Simulation summary

vdW-DF3-opt1 predicts that NbVB2 (space group Amm2) has a volume of 10.2 Å³/atom.